When Zn$_{2}$GeSiP$_{4}$ (I$\bar{4}$, no. 82) is calculated with PBEsol, the Debye temperature from elastic constants is 458.9 K.